Compound	Space group	Theory	Result
Sc3Te3Se	I4132	r2SCAN+rVV10	shortest Sc–Se distance 2.80 Å; shortest Sc–Te distance 2.88 Å
HgPuV2O8	C2/m	r2SCAN+U	shortest V–O distance 1.68 Å; shortest Hg–O distance 2.01 Å; shortest Pu–O distance 2.23 Å
Ca2YCu9	R-3m	r²SCAN	minimum Cu–Cu interatomic distance 2.47 Å; shortest Y–Cu distance 2.94 Å; shortest Ca–Cu distance 2.98 Å
Sc3AuZn8	R3m	r²SCAN	minimum Zn–Zn interatomic distance 2.55 Å; shortest Sc–Zn distance 2.95 Å; shortest Au–Zn distance 3.01 Å
C3H9F6N3O2V2	P2221	r2SCAN+U+rVV10	shortest N–H distance 1.03 Å; shortest C–H distance 1.08 Å; shortest V–O distance 1.59 Å; shortest H–F distance 1.69 Å; shortest V–F distance 1.91 Å
CsAgPb2Cl6	P1	r2SCAN+rVV10	shortest Ag–Cl distance 2.57 Å; shortest Pb–Cl distance 2.77 Å; shortest Cs–Cl distance 3.36 Å
RbCuPuS3	Cmcm	r2SCAN+rVV10	shortest Cu–S distance 2.29 Å; shortest Pu–S distance 2.69 Å; shortest Rb–S distance 3.31 Å
ScZrNiZn	F-43m	r²SCAN	shortest Sc–Zn distance 2.82 Å; shortest Zr–Ni distance 2.82 Å
Sc5Ga2Ge	I4/mcm	r²SCAN	minimum Ga–Ga interatomic distance 2.65 Å; shortest Sc–Ga distance 2.81 Å; shortest Sc–Ge distance 2.98 Å
Ti2NiP5	Pnma	r²SCAN	shortest Ni–P distance 2.16 Å; minimum P–P interatomic distance 2.19 Å; shortest Ti–P distance 2.49 Å
Sr2Zn4Sn3Ge	P-4m2	r²SCAN	shortest Zn–Sn distance 2.63 Å; shortest Zn–Ge distance 2.71 Å; shortest Sr–Sn distance 3.49 Å
AlSe	P63mc	r2SCAN+rVV10	shortest Al–Se distance 2.45 Å
RbAg2OsBr8	P-1	r2SCAN+rVV10	shortest Os–Br distance 2.45 Å; shortest Ag–Br distance 2.66 Å; shortest Rb–Br distance 3.39 Å
VPt6Sb	P4/mmm	r²SCAN	minimum Pt–Pt interatomic distance 2.75 Å; shortest V–Pt distance 2.75 Å; shortest Pt–Sb distance 2.80 Å
FrRbTeF6	P3	r²SCAN	shortest Te–F distance 1.97 Å; shortest Rb–F distance 2.87 Å; shortest Fr–F distance 3.10 Å
LaRh2PdGa4	R-3m	r²SCAN	shortest Rh–Ga distance 2.54 Å; shortest Pd–Ga distance 2.59 Å; shortest La–Ga distance 3.11 Å
LiHgSeI	Pmma	r2SCAN+rVV10	shortest Hg–Se distance 2.49 Å; shortest Li–Se distance 2.59 Å; shortest Li–I distance 2.72 Å
C17H15BrO2	P21	r2SCAN+rVV10	shortest C–H distance 1.08 Å; shortest C–O distance 1.23 Å; minimum C–C interatomic distance 1.35 Å; shortest C–Br distance 1.90 Å
LiPa2O5	C2/c	r²SCAN	shortest Li–O distance 1.99 Å; shortest Pa–O distance 2.20 Å
Y2AuTe	Cmcm	r2SCAN+rVV10	shortest Y–Au distance 2.92 Å; shortest Y–Te distance 3.07 Å
Sc8CP3S4	R-3m	r²SCAN	shortest Sc–C distance 2.40 Å; shortest Sc–P distance 2.57 Å; shortest Sc–S distance 2.63 Å
SrCl2F8	I422	r²SCAN	shortest Cl–F distance 1.82 Å; shortest Sr–F distance 2.53 Å
Ca2YbSbBr3	P4/mmm	r2SCAN+rVV10	shortest Ca–Br distance 3.02 Å; shortest Ca–Sb distance 3.02 Å; shortest Yb–Br distance 3.02 Å
Au2SeCl6	C2/c	r2SCAN+rVV10	shortest Se–Cl distance 2.18 Å; shortest Au–Cl distance 2.32 Å